Simulation summary

crystal & system & method & remark & thermochemical threshold at 0 K [eV] \\
\hline
the gas-phase dissociative electron attachment e⁻ + Sc(NEtMe)2(OH) → Sc(NEtMe)(OH)⁻ (rearranged) + NEtMe & - & ωB97M-V//ωB97X-D3(BJ) & not checked against measurements & 3.07 \\
gas-phase dissociative ionization e⁻ + NbCl4(OSiMe3) → NbCl3(OSiMe3) + Cl⁺ + 2 e⁻ & - & B2GP-PLYP-D3(BJ)//ωB97X-D3(BJ) & not checked against measurements & 16.20 \\
gas-phase ion-pair formation e⁻ + FeCpMe(CO)2 → FeCp(CO)2⁺ + CH3⁻ + e⁻ & - & B2GP-PLYP-D3(BJ)//ωB97X-D3(BJ) & not checked against measurements & 9.65 \\
gas-phase dissociative ionization e⁻ + W(CO)5(PMe3) → W(CO)5⁺ + PMe3 + 2 e⁻ & - & ωB97M-V//ωB97X-D3(BJ) & not checked against measurements; far from the other functionals & 10.17 \\
gas-phase dissociative electron attachment e⁻ + CrO2(OiPr)2 → CrO2(OiPr)⁻ + OiPr & - & B2GP-PLYP-D3(BJ)//ωB97X-D3(BJ) & not checked against measurements; the double hybrid and the other functionals disagree & 2.37 \\
gas-phase dissociative electron attachment e⁻ + VH(vinyl)3 → VH(vinyl)2⁻ (rearranged) + C2H3 & - & ωB97M-V//ωB97X-D3(BJ) & not checked against measurements; unsure, as CCSD(T) disagrees & 0.92 \\
the gas-phase dissociative ionization e⁻ + SiF2(NMe2) → SiF2 + NMe2⁺ (rearranged) + 2 e⁻ & - & r2SCAN-D4//ωB97X-D3(BJ) & not checked against measurements & 8.16 \\
dissociative attachment process e + Nb(CF$_{3}$)Cl$_{4}$ → Cl + Nb(CF$_{3}$)Cl$_{3}$⁻ in the gas phase & - & PBE0-D3(BJ)//ωB97X-D3(BJ) & not checked against measurements & 0.21 \\
gas-phase dissociative ionization e⁻ + Ti(NHMe)(NMe2)3 → Ti(NMe2)3 + NHMe⁺ (rearranged) + 2 e⁻ & - & ωB97M-V//ωB97X-D3(BJ) & not checked against measurements & 9.40 \\
the gas-phase ion-pair formation e⁻ + Ru(CO)(tBu-dad) → Ru(CO)⁺ + tBu-dad⁻ + e⁻ & tBu-dad: 1,4-di-tert-butyl-1,4-diazabutadiene & B2GP-PLYP-D3(BJ)//ωB97X-D3(BJ) & not checked against measurements; a ground state's spin is unsure & 10.78 \\
the gas-phase dissociative electron attachment e⁻ + ZrCl3(hfac) → ZrCl3 + hfac⁻ & hfac: hexafluoroacetylacetonato & PBE0-D3(BJ)//ωB97X-D3(BJ) & not checked against measurements & 1.03 \\
gas-phase dissociative ionization e⁻ + MoO2H(iPr-amd) → MoO2H⁺ (rearranged) + iPr-amd + 2 e⁻ & iPr-amd: N,N'-diisopropylacetamidinato & ωB97M-V//ωB97X-D3(BJ) & not checked against measurements & 12.40 \\